Calculated properties

tetragonal intermetallic TaMoRh<sub>2</sub> (space group P4/mmm), under an applied pressure of 2.5 GPa by SevenNet-l3i5 (machine-learned potential) → atomic volume 15.3 Å^3/atom
monoclinic intermetallic LaPd<sub>4</sub>Al<sub>3</sub> (space group C2/m) by TM (remark: doubtful: it includes the strain energy of another functional's geometry) → E<sub>f</sub> -0.79 eV per atom
hexagonal intermetallic MgZrAu (space group P-62m) by SevenNet-l3i5 (machine-learned potential) → elastic constant C<sub>44</sub> 33.53 GPa, Poisson's ratio (Voigt–Reuss–Hill average) 0.424, longitudinal wave velocity of the polycrystalline aggregate 3.739 km/s, transverse acoustic velocity v<sub>T</sub> in polycrystalline form 1.358 km/s, Debye characteristic temperature from elastic data 168.2 K
Ca2Au4Zn3Ga (space group P-4m2), -4.5% uniaxial strain along [110], other dimensions held by r2SCAN (remark: doubtful) → density of states within about 0.2 eV of the Fermi energy 0.384 states/eV per atom
Ta2Pd2GeSi (space group Pmc21) by r2SCAN → mass density 12.19 g/cm3, ⟨d<sub>NN</sub>⟩ 2.497 Å, lattice parameter along the a axis 3.739 Å, lattice constant b 7.568 Å, unit-cell parameter c 6.505 Å, Pd-site bond length averaged over the 4 nearest neighbours 2.461 Å
monoclinic sodium tin trichloride (space group Cm) by PBEsol → lowest optical phonon frequency at Γ (imaginary shown as negative) 46.10 cm^-1, mean clamped-ion dielectric constant 3.541, polarization-averaged long-wavelength refractive index 1.882
trigonal Nb<sub>4</sub>Ga<sub>2</sub>GeC (space group P-3m1) by r2SCAN → E<sub>f</sub> -0.38 eV per atom
Pt4AuNi5 (space group P4/mmm), no spin by PBEsol → atomic volume 12.9 Å^3/atom
tetragonal lead mercury sulfide PbHgS<sub>2</sub> (space group P4/mmm) by PET-MAD-S 1.6 (machine-learned potential) → lowest optical phonon frequency at Γ (imaginary shown as negative) 25.16 cm^-1
Zr6N (space group P-31m), +0.5% uniaxial strain along [11-20] by r2SCAN → calculated electronic band gap 0.00 eV
monoclinic intermetallic Co<sub>6</sub>PtNi (space group C2/m), uniaxially strained by +2.4% along [100], zero transverse strain by PBEsol → net magnetization 1.40 μ_B/atom
cubic lithium arsenate (space group P-43n), under biaxial strain of +3% in the (001) plane by rMGGAC → electron band mass 0.58 m0